Simulation summary

SevenNet-0 (machine-learned potential) predicts that orthorhombic HfZrS3O in Amm2, #38 (remark: doubtful: the cell and its end members may not have kept one structure) has an energy of mixing from HfZrO4 and HfZrS4 in the Cmmm structure of 46.74 meV/atom.
DFT (PBE) predicts that orthorhombic ordered Hf0.5Zr0.5SO in Cmmm, #65 (remark: doubtful: the cell and its end members may not have kept one structure) has an energy of mixing from HfZrO4 and HfZrS4 in the Cmmm structure of 104.4 meV/atom.